DD-PBE0 on HSE06 geometries run on GaAs, platinum-on-gallium substitution, charge +1, spin 1, about Cs symmetry, nucleus: Pt with 4 As at 2.42 to 2.44 Å, part of the defect and with the most spin (remark: transition-metal guests' couplings missed their lab check; the ground state is unsure; sensitive to the k-mesh; the orbital term is left out, and may be large) finished: anisotropic ¹⁹⁵Pt hyperfine coupling constant b (A∥ = a + 2b) = -89.3 MHz
r2SCAN+rVV10 run on KTaO3 crystallized in a perovskite lattice, (110) film at 0% biaxial strain, space group Pm-3m (remark: not checked against measurements) finished: relative contribution of O orbitals to the VB edge = 1, Ta-projected weight of the conduction band edge = 0.94
ωB97M-V/SMD//B3LYP-D4 run on fourth transition state in the aqueous cleavage of the Ge-O bond of GeF3-OSi(OH)3 (a cluster model of a silicate of Ge) by HF2⁻, 3 further explicit waters, etchant at 1 mol/L, associative path; at this point: Ge-O breaks finished: Wiberg bond index of the Ge–O bond to the leaving group = 0.04, IAO partial charge of the central Ge = 1.91 e, IAO atomic charge on the departing O atom = -0.93 e
PBEsol ΔSCF on r2SCAN+rVV10 geometries run on half-monolayer (2×1) phase of O in triply coordinated sites on Mo(110), W atom (bonded to 5 Cl, and to O of the surface) of intact adsorbed WCl5, adsorbate coverage of 0.89 per nm² (remark: its lab check passed, but had no case like this; partly dissociated, with a bond stretched by over 18%; its calibration, in a metal, may not carry over; at best metastable, as a reacted form is lower; about the mean of a spin-split line; may include a change of magnetic state; less sure for a transition metal in a compound) finished: W 4f7/2 core-level binding energy relative to E_F (calibrated against one experimental peak) = 32.48 eV
r2SCAN meta-GGA run on amorphous indium gallium oxide with an atomic In:Ga ratio of 1:5, Ga atom (bonded to 4 O; 3.46 Å from the defect) at interstitial H (charge +1; as a hydroxyl; nearest metals Ga at 2.4 Å, Ga at 2.5 Å, Ga at 2.6 Å, Ga at 3.0 Å and Ga at 3.4 Å) (remark: such values missed their lab check; a learned potential made the glass) finished: gallium-71 quadrupolar coupling C_Q = 14.9 MHz, electric field gradient asymmetry parameter = 0.80
rev-vdW-DF2 run on the reaction SiH2I2* → SiH2I* + I* on Co/Si-terminated CoSi(100) precovered with 0.6 iPr-dad per nm², 1.56 nm² cell, iPr-dad: 1,4-diisopropyl-1,4-diazabutadiene (remark: not checked against measurements; an adsorbed state may be short-lived; it may split as it lands) finished: reaction energy with each species adsorbed separately = -0.71 eV
B2GP-PLYP-D3(BJ)//ωB97X-D3(BJ) run on gas-phase dissociative electron attachment e⁻ + YEt2(OH) → YEt(OH) + C2H5⁻ (remark: not checked against measurements) finished: minimum energy thermochemically required for the reaction at 0 K = 2.96 eV
rev-vdW-DF2 run on SiHCl3 adsorbed on Si-terminated Mo3Si(110) precovered with 5.9 I per nm², 1.35 nm² cell finished: longest chlorine-silicon bond length in the adsorbate = 2.05 angstrom, Si–H bond distance in the adsorbate = 1.48 angstrom
harmonic transition-state theory on RPBE//rev-vdW-DF2 run on elementary step C2H5* → CH3CH* + H* on the Al termination of Al3Ti(110) at 10.7 nm⁻² C precoverage, lateral cell area: 1.4 nm² (remark: the surface itself rearranges; the layer rearranges into a lower form than its reference; the layer has a lower arrangement that the search missed; the barrier may be too high, as the path starts above the reactants' lowest state; counts from the reactant's rearranged layer; the top may be too high, as its layer is in a higher form than the reactant's; may include a further rebuilding of the surface) finished: lg(k_fwd/s⁻¹) at 200 °C = -9.9, lg(k_fwd/s⁻¹) at 300 °C = -6.0, lg(k_fwd/s⁻¹) at 400 °C = -3.3
LAK on r2SCAN geometries run on amorphous Ga-Zn oxide (Ga:Zn = 2:1), Zn atom (bonded to 4 O at 1.94 to 2.03 Å), defect-free, quenched sample 3 (remark: such values missed their lab check; a learned potential made the glass) finished: C_Q(⁶⁷Zn) = -19.0 MHz
ωB97M-V//ωB97X-D3(BJ) run on gas-phase reaction SiH3N(CH3)2 + CH3C(O)OH → SiH3OC(CH3)(O) + HN(CH3)2 finished: heat of reaction ΔH at 298 K = -34.4 kJ/mol, ΔG of reaction at 100 °C and 1 bar = -32.1 kJ/mol, ΔG of reaction at 200 °C and 1 bar = -31.6 kJ/mol, ΔG of reaction at 300 °C and 1 bar = -31.0 kJ/mol, ΔG of reaction at 400 °C and 1 bar = -30.5 kJ/mol
HSE06 hybrid DFT run on C [Fd-3m], Li on C's site, net spin 2 μB at charge -1 and 1 μB at charge -2 finished: (2-/-) level relative to the valence band maximum = 3.30 eV, (2-/-) level's depth below the conduction band minimum = 1.99 eV
r2SCAN on r2SCAN+rVV10 geometries run on antimony-doped 2H-MoTe2 (P63/mmc) at a doping level of 2.6×10²⁰ atoms/cm³ (1% Te-site substitution), layered bulk, neutral dopants in a periodic supercell, undoped r2SCAN+rVV10 lattice parameters, without SOC (remark: not checked against measurements) finished: E_K − E_c in the undoped host = 0.138 eV, doped-minus-undoped energy of the conduction valley at K relative to the conduction band edge = -0.001 eV, E_v − E_v,K (undoped host) = 0.071 eV, change on doping in the depth of the valence valley at K below the valence band edge = 0.000 eV
r2SCAN+rVV10//rev-vdW-DF2 run on COOH(ads) → CO2(ads) + H(ads) on RuAl(110) with mixed Al/Ru termination (remark: not checked against measurements; the slab's lower magnetic state isn't used) finished: reaction energy with each species adsorbed separately = -0.37 eV
r2SCAN+rVV10 + harmonic transition-state theory on rescaled rev-vdW-DF2 geometries and vibrations run on N diffusing inward at the Si-terminated MnP-type RhSi(011) surface, with b < a < c, the weakest-bound member of an adsorbed layer of N at 5.1 atoms/nm² (4 per cell), the others staying on the surface, from the most stable surface site into the most stable site in the first 2.15 Å beneath the surface (remark: not checked against measurements; metastable, as a structure with another adatom moved lies lower; the saddle leads to a state with another adatom moved) finished: log10 k (k in s⁻¹) at 200 °C = -5.4, log10 k (k in s⁻¹) at 300 °C = -2.2, log10 k (k in s⁻¹) at 400 °C = 0.1
HISS run on Si on Ga's site with added H near the interface of pseudomorphic Al0.25Ga0.75N on GaN(0001), 4.2 Å into the Al0.25Ga0.75N from interface 1, the Ga face, (0001), of GaN against Al0.25Ga0.75N (remark: one site in one model; the passivant doesn't stay bonded at the defect; its depth differs with its charge; not checked against measurements) finished: energy released on binding a free H atom when E_F lies at the top of the GaN valence band = 3.28 eV, E_bind(H) (isolated-atom reference, exothermic positive, E_F at midgap of GaN) = 1.25 eV
G0W0@ωB97X-D3(BJ)//ωB97X-D3(BJ) run on gaseous C2H3, name: vinyl radical (remark: not checked against measurements) finished: E_B of occupied level 7 (numbered from the HOMO, degenerate levels grouped) = 16.3 eV, E_B of occupied level 8 (numbered from the HOMO, degenerate levels grouped) = 18.9 eV, E_B of occupied level 9 (numbered from the HOMO, degenerate levels grouped) = 19.6 eV, E_B of occupied level 10 (numbered from the HOMO, degenerate levels grouped) = 24.4 eV, E_B of occupied level 11 (numbered from the HOMO, degenerate levels grouped) = 24.9 eV
RPBE//r2SCAN+rVV10 run on initially bare Rh(100), after adsorbing 3.5 Cl per nm², removal of one surface atom as Rh(g), 1.15 nm² cell (remark: not checked against measurements; an upper bound) finished: energy required for removal at the least strongly held site found, any ligands being taken from the surface = 5.16 eV
HSE06 ΔSCF on r2SCAN+rVV10 geometries run on bare β-Si3N4(0001), C atom (bonded to 3 H and C; 1.9 Å above the adsorbate-free surface's top heavy atom) of intact adsorbed Si(OEt)4, coverage 0.67 per nm² (remark: its lab check passed, but had no case like this; the surface is metastable, as it has a lower form; partly dissociated, with a bond stretched by over 18%) finished: C 1s binding energy (referenced to the vacuum level of the adsorbate-free surface, calibrated to one measured line) = 291.04 eV
r2SCAN meta-GGA run on Mo2N [I4_1/amd], unsupported 0.85-nm-thick nanosheet with (100) faces, made, number of atomic layers N = 4 finished: electronic density of states at the Fermi energy, N(E_F) = 0.493 states/(eV atom)
rev-vdW-DF2//r2SCAN+rVV10 run on NiAl(110) at zero adsorbate coverage, etch step CH3Cl(g) → CH3 (on 1 Al) + Cl (on 1 Al and 2 Ni) (CH3Cl breaking its C-Cl bond), A = 0.92 nm² per surface cell (remark: not checked against measurements) finished: ΔE_ads before reaction (negative if bound) = -0.32 eV, reaction energy from the separated reactants to the product = -1.02 eV, reaction energy of the same dissociation from separated reactants to the lowest-energy product found (bonding may differ from the equation) = -1.08 eV
harmonic transition-state theory on rev-vdW-DF2 run on reaction Co(iPr-amd)2* → Co(CH3CH(CH3)NC(CH2)NCH(CH3)CH3)(iPr-amd)* + H* on Si-terminated CoSi2(111) precovered with 2.0 N(CH3)2 per nm², 1.49 nm² cell, iPr-amd: N,N'-diisopropylacetamidinate (remark: this method missed its lab check on clean surfaces' barriers; may be too fast, as any rise to the separated fragments isn't counted) finished: lg(k_fwd/s⁻¹) at 200 °C = 1.6, lg(k_fwd/s⁻¹) at 300 °C = 3.3, lg(k_fwd/s⁻¹) at 400 °C = 4.5, log₁₀ of the reaction probability per gas-surface collision at 300 °C, without blocking by the layer = -4.8
rev-vdW-DF2 with HSE06 band edges run on wurtzite CdSe [P6_3mc], tellurium-on-selenium substitution, each chemical potential set to the energy per atom of the pure element (remark: not checked against measurements) finished: formation energy ΔE_f with the Fermi level at the center of the bandgap = 0.55 eV, lowest-formation-energy charge state at midgap = 0.00 e
GGA-PBEsol run on hexagonal BN, vacant nitrogen site complexed with a carbon-on-boron substitution, at the measured lattice, charge +1, Cs symmetry, atom: the defect's C, with 2 N as neighbours finished: Einstein frequency along the stiffest axis (all other atoms fixed) = 1178 1/cm